DFT results

- monoclinic hafnium oxide (P21/c, No. 14), (Sn_Hf + Ba_Hf) complex, lowest-energy configuration for each charge state: HSE06 (remark: the supercell may bias an open shell's anisotropy; it may have changed its form; not checked against measurements) ε(-1/-2) − E_VBM at -2% biaxial (001) strain 1.851 eV